Within HSE06 on r2SCAN geometries, a Ga atom (bonded to 4 O; 3.99 Å from the defect) at interstitial H (charge -1; as H on metal; nearest metals Zn at 1.6 Å, Zn at 1.7 Å, Ga at 2.7 Å, Zn at 3.0 Å and Ga at 3.5 Å) in amorphous gallium-zinc oxide (1:2 Ga:Zn) (remark: such values missed their lab check; a learned potential made the glass; usually not the lowest form at this charge; includes a lasting rearrangement of the glass) is found to have a quadrupole coupling C_Q of ⁷¹Ga of 18.8 MHz. A Zn atom (bonded to 4 O; 3.52 Å from the defect) at an O vacancy holding one H (charge -1; as H on metal; the missing O was bonded to 2 In and 2 Zn; nearest metals In at 2.0 Å, Zn at 2.0 Å, In at 2.1 Å, Zn at 2.3 Å and Ga at 3.4 Å) in amorphous phase of In-Ga-Zn-O with 2:1:2 cation stoichiometry was studied in r²SCAN (remark: not checked against measurements; a learned potential made the glass; it may ionize in a larger cell; metals trap two of the electrons, and in HSE06 such forms are almost never as stable as charge +1; without the cell's charged background, about 0.2 eV higher per unit of positive charge; with the core hole its sign may differ), where its initial-state Zn 1s binding-energy shift (relative to its element's mean in the defect-free film) equals 0.04 eV and its initial-state Zn 1s binding-energy shift (relative to the same atom without the defect) equals -0.30 eV. Within RPBE on rescaled r2SCAN geometries (VASP), Au on Ag's site at the coherent twin boundary on (111) in Ag [Fm-3m] (relative to its site in the bulk) (remark: not checked against measurements) is found to have a site energy (0.0 Å from the fault's middle, in hexagonal stacking) of 0.002 eV and a site energy (2.4 Å from the fault's middle, in cubic stacking) of 0.001 eV. Within TASK, a near-interface V_O–F complex for SiO₂ on strain-relaxed Si₀.₅Ge₀.₅(001) (0.0 Å into the a-SiO₂ from interface 1) (remark: one site in one model; its depth differs with its charge; the same calculation in HSE06 missed its lab check) is found to have a transition level above valence band of Si0.5Ge0.5 (+1/-1) of 0.23 eV. Si dangling bond back-bonded to two Si and one O near the HfSiO₄/Si(001) interface (0.7 Å into the Si from interface 1, the upper (001) face of Si against HfSiO4, total charge 0, reaction: Si• + HCl → Si-Cl + H) was studied in HISS (remark: one path at one site in one model; not checked against measurements), where its reaction energy from separated reactants to separated products equals 0.55 eV. Within optB88-vdW//rev-vdW-DF2, the reaction Ru(CH2CHCH2)2(cod)* + O* → Ru(CH2CHCH2)(CH2CCH2)(cod)* + OH* on Ru(0001) precovered with 7.5 O per nm² (1.59 nm² cell, cod: 1,5-cyclooctadiene) (remark: the same calculation in rev-vdW-DF2 missed its lab check on clean surfaces' barriers; the clean surface's cell may differ in width) is found to have an energy of the transition state less that on the clean surface, both relative to the gas of 0.69 eV. Within HSE06, a complex of phosphorus incorporated on the silicon sublattice and a carbon-site vacancy in 3C-SiC [#216] (3C polytype, charge 0, spin 1/2, about Cs symmetry, nucleus: Si with 3 C at 1.88 to 1.98 Å, 3.03 Å from the atom with the most spin, mean of 2 alike) is found to have a net spin on the atom (in its Voronoi cell) of 0.079 electrons, a net s spin on the atom (in its PAW sphere) of 0.003 electrons, a net p spin on the atom (in its PAW sphere) of 0.010 electrons and a net d spin on the atom (in its PAW sphere) of 0.013 electrons. An O atom (bonded to 1 In, 1 Ga and 1 Zn; 2.81 Å from the defect) at an O vacancy holding two H (charge +2; as one H on metal and a hydroxyl; the missing O was bonded to 3 Ga and 1 Zn; nearest metals Ga at 1.8 Å, Ga at 2.0 Å, Ga at 2.4 Å, Zn at 2.7 Å and Ga at 3.5 Å) in amorphous phase of In-Ga-Zn-O with 1:4:1 cation stoichiometry was studied in HSE06 on r2SCAN geometries (remark: such values missed their lab check; a learned potential made the glass), where its quadrupole coupling C_Q of ¹⁷O equals 5.38 MHz. the reaction Al(N(CH3)2)3Cl* → Al(N(CH3)2)2Cl* + N(CH3)2* on Al/Cu-terminated θ-CuAl2(101) was studied in harmonic transition-state theory on r2SCAN+rVV10//rev-vdW-DF2 (remark: the same calculation in rev-vdW-DF2 missed its lab check on barriers; the surface itself rearranges; the barrier may be too low, as DFT didn't follow the whole path), where its log10 of the forward rate constant in s⁻¹ (200 °C) equals 11.6, its log10 of the forward rate constant in s⁻¹ (300 °C) equals 11.8, its log10 of the forward rate constant in s⁻¹ (400 °C) equals 12.0 and its log10 of the backward rate constant in s⁻¹ (300 °C, per site at unit coverages) equals 4.3. Within ωB97M-V//ωB97X-D3(BJ), the reactant complex of the gas-phase protolysis Ni(Me-amd)2 + N2H4 → Ni(Me-amd)(NH2NH) + HMe-amd (singlet; HMe-amd: N,N'-dimethylacetamidine, Me-amd: N,N'-dimethylacetamidinate) (remark: not checked against measurements) is found to have an enthalpy at 298 K relative to the separated reactants of -37.7 kJ/mol. Within r²SCAN, ZrO₂:Eu (12.5 cat%) in the monoclinic P21/c phase with compensating V_O on 3.12% of sites (fully relaxed Zr₂₈Eu₄O₆₂ supercell, one special quasi-random structure) (remark: not checked against measurements; a more distorted form of the stress-free polar phase is lower) is found to have an energy relative to the polar Pca21 phase of -35.9 meV per formula unit. Within HSE06, V_O with added N near the a-Al₂O₃/a-InGaZn₄O₇ interface (0.2 Å into the a-Al₂O₃ from interface 1) (remark: one site in one model; shallow levels aren't counted; the passivant doesn't stay bonded at the defect; the defect moves or rebonds away from this site; includes a wider rearrangement of the stack; a more oxidized form may be more stable; a charge that is stable in HSE06 wasn't tried in r2SCAN) is found to have a stable charge with the Fermi level at the VBM of amorphous InGaZn4O7 of 5 e. rupture of the Si–N linkage of Si(CH₃)(NH₂)₂-NHSiH₃ (a molecular model of SiCN) on attack by HF together with HCl in water (3 additional explicit water molecules, 1 M preassociated etchant, associative pathway) was studied in B3LYP-D4/C-PCM (remark: this method missed its lab check; probably overstates the barrier, as another protonated group would leave first; ωB97M-V's Si-N barriers are far below those from measured etch rates), where its Gibbs energy rise at 25 °C (between the two points that set ωB97M-V's barrier) equals 49.1 kJ/mol. Scandium incorporated on the lanthanum sublattice in hexagonal La₂O₃ (charge -1, spin 1/2, about Cs symmetry, nucleus: La with 7 O at 2.36 to 2.84 Å, 5.34 Å from the atom with the most spin) was studied in HSE06 (remark: hardly checked against measurements for such a metal; the cell is far too small for this state; the orbital term is left out, and may be large; the isotropic part lacks core polarization), where its isotropic ¹³⁹La hyperfine coupling a equals -10.4 MHz and its axial ¹³⁹La hyperfine coupling b (A∥ = a + 2b) equals 3.55 MHz. A Br atom (bonded to Cu of the surface) of reacted HBr (split into Br (on Cu) and H (on O)) on Cu₂O(111) (clean surface) (θ = 0.81 nm⁻²) was studied in r2SCAN on r2SCAN+rVV10 geometries (remark: another termination may be more stable; the surface is metastable, as it has a lower form; includes a rearrangement of the slab; other products may be lower), where its Bader charge of Br (ground state) equals -0.53 e, its Bader charge of Br (with the core hole, counting its charge) equals 0.10 e and its adsorbate's gain of Bader electrons with the core hole (which overstates the charge transfer) equals 0.38. Within B3LYP-D4/C-PCM, the second transition state for H₃PO₄-assisted hydrolysis of the Si–N bond in the silicon nitride cluster model Si(NHSiH₃)₂F-NHSiH₃ in aqueous solution (3 further explicit waters, etchant at 1 mol/L, associative path; at this point: H transfer) is found to have a Si-N distance (bond to the leaving group) of 1.802 Å and a magnitude of the imaginary frequency of 537 cm-1. Within transition-state theory on RPBE//r2SCAN+rVV10, the reaction N-SiHCl2* + NH2 → N-SiCl2* + NH3 (hydrogen abstraction by a radical; following N-H* + SiHCl3 → N-SiHCl2* + HCl; the grafted Si is bonded to one NH of the surface) on (0001)-oriented beta-Si₃N₄ with surface concentrations of 6.0 NH₂/nm2 and 6.0 NH/nm2 (slab area 1.50 nm² per cell) (remark: not checked against measurements) is found to have a log10 of the rate of crossing the barrier in s⁻¹ (from the gas at 1 Torr, per free site, 100 °C) of 2.9, a log10 of the rate of crossing the barrier in s⁻¹ (from the gas at 1 Torr, per free site, 200 °C) of 3.0, a log10 of the rate of crossing the barrier in s⁻¹ (from the gas at 1 Torr, per free site, 300 °C) of 3.1 and a log10 of the rate of crossing the barrier in s⁻¹ (from the gas at 1 Torr, per free site, 400 °C) of 3.2. Within HSE06 ΔSCF on r2SCAN+rVV10 geometries, a C atom (bonded to H, 2 C and Ga; one of 3 alike) of intact adsorbed Ga(iPr)3 on silanol-terminated SiO₂ (α-cristobalite, (101) face) with 4.9 single ≡Si–OH sites per nm² (θ = 0.61 nm⁻²) (remark: its lab check passed, but had no case like this) is found to have a core-level C 1s binding energy (from the vacuum level of the adsorbate-free surface, calibrated to one measured line) of 288.82 eV. Within r2SCAN+rVV10, the reaction SnCl4(g) → SnCl3* + Cl* (dissociative adsorption; SnCl3 goes to the Sn atom and Cl to the Ge atom) at neighbouring atoms of two dimers in one row (bare Ge and bare Sn) on otherwise H-covered Ge(001)-2×1 (2.56 nm² cell) (remark: this method missed its lab check on barriers; no saddle was found) is found to have an activation barrier (from the start of the path) of 0.00 eV. the cleavage of adsorbed SiH₃N(CH₃)₂ to adsorbed SiH₂N(CH₃)₂ plus adsorbed H on Ru/Si-terminated CsCl-type RuSi(110) precovered to 4.1 N(CH₃)₂ per nm² (cell cross-section 0.97 nm^2) was studied in optB88-vdW//rev-vdW-DF2 (remark: the same calculation in rev-vdW-DF2 missed its lab check on clean surfaces' barriers; the surface itself rearranges; the layer rearranges into a higher form than its reference, and a lower one may exist; an earlier saddle may be higher; the top lies below the separated reactants or products), where its energy of the transition state relative to the gas-phase reactant equals -0.93 eV and its energy of the transition state less that on the clean surface, both relative to the gas equals 0.90 eV. A Ga atom (with a share of the trapped electrons; neighbours O at 1.90, 1.90, 2.23 and 2.30 Å; nearest metal Ga at 2.62 Å; 1.48 Å from the defect) at an O vacancy (charge 0; the missing O was bonded to 2 Ga and 1 Zn; nearest metals Ga at 1.5 Å, Ga at 1.5 Å, Zn at 2.3 Å, Ga at 2.9 Å and Ga at 3.3 Å) in amorphous Ga-Zn oxide (Ga:Zn = 2:1) was studied in HSE06 ΔSCF on r2SCAN geometries (remark: not checked against measurements; a learned potential made the glass), where its core-level Ga 2p binding-energy shift (relative to its element's mean in the defect-free film) equals 0.08 eV. Within HSE06+D3(BJ)//r2SCAN+rVV10, 6-atom Bi nucleus on a substrate-free MoS₂ monolayer with one S vacancy for every 16 top S sites (most stable cluster geometry obtained, surface reaction not included) (remark: the same calculation in r2SCAN+rVV10 missed its lab check) is found to have a binding energy per atom against free atoms (positive if bound) of 2.77 eV. Within r2SCAN+rVV10, a neutral S atom on C's site in clean C(001)-2×1 (diamond) (periodic surface cell, 1.01 nm²) (remark: a carrier lies partly on the slab's underside; its electronic state is in doubt; the reference's carrier lies at the surface, so it depends on that one's depth) is found to have a mean length of the S atom's bonds to the host (in the third atomic layer (between the dimer rows)) of 1.75 Å, a mean length of the S atom's bonds to the host (in the third atomic layer (under a dimer row)) of 1.73 Å, a mean length of the S atom's bonds to the host (in the fourth atomic layer (between the dimer rows)) of 1.75 Å, a mean length of the S atom's bonds to the host (in the fourth atomic layer (under a dimer row)) of 1.70 Å, a mean length of the S atom's bonds to the host (in the sixth atomic layer) of 1.70 Å and a mean length of the S atom's bonds to the host (in the ninth atomic layer) of 1.71 Å. the gas-phase dissociation Sc(NH2)(OiPr)2 → Sc(OiPr)2 + NH2 was studied in B2GP-PLYP-D3(BJ)//ωB97X-D3(BJ) (remark: not checked against measurements), where its bond dissociation energy at 0 K equals 4.22 eV.